DFT results

formula	method	minimum bond length from adsorbed-species carbon to surface molybdenum [Å]	minimum bond length from adsorbed-species oxygen to surface molybdenum [Å]	longest carbon-hydrogen bond length in the adsorbate [Å]	r$_{max}$(C–C), adsorbate-internal bonds [Å]	C–O bond distance in the adsorbate [Å]
adsorbed CHCCCHO on Mo(110)	rev-vdW-DF2	2.14	2.12	1.10	1.43	1.38